Computed values

formula	case	theory	remark	result
the gas-phase protolysis GeH2I2 + HI → GeHI3 + H2	-	r²SCAN-D4//ωB97X-D3(BJ)	-	Δ_rH(298 K) -66.8 kJ/mol
abstraction reaction In(CH3)3 + Br → In(CH2)(CH3)2 + HBr in the gas phase	-	PBE0-D3(BJ) on a saddle from the learned potential OrbMol-v2	not checked against measurements; DFT didn't confirm this saddle	E_elec(TS) − E_elec(separated reactants) on the doublet surface 6.9 kJ/mol
an O vacancy with added F near the interface of amorphous HfO2 on amorphous SiO2	1.5 Å into the amorphous SiO2 from interface 1	r2SCAN meta-GGA	one site in one model; not checked against measurements	energy required to remove the F atom to a free neutral atom at fixed defect charge +1 6.98 eV; energy required to remove the F atom to a free neutral atom at fixed defect charge 0 5.19 eV; F binding energy with E_F at the valence band edge of a-HfO2 (free-atom reference, positive = bound) 3.92 eV; binding energy with respect to atomic F (positive = exothermic binding) at E_F = E_V + E_g/2 of amorphous HfO2 6.15 eV; energy required to remove the F atom to a free atom, with the Fermi level at the CBM of amorphous HfO2 5.19 eV
InGaZnO4 (R3m) with Sc on 6.25% of the Ga sites (7.7×10²⁰ cm⁻³)	crystal with Ga and Zn in separate layers, periodic array of neutral dopants, at the undoped r2SCAN lattice, no spin-orbit coupling	r2SCAN meta-GGA	not checked against measurements	doped-to-undoped conduction band velocity ratio at the filling level for one electron per dopant, corrected for supercell band folding 0.98; conduction-band spectral weight after unfolding, at the energy one electron per impurity atom would reach 98 %; site-projected CB weight on Sc (at the filling level for 1 electron/dopant) 0.4 %; fraction of the conduction band on the replaced host atom prior to doping, at the filling level for one electron per dopant 1.0 %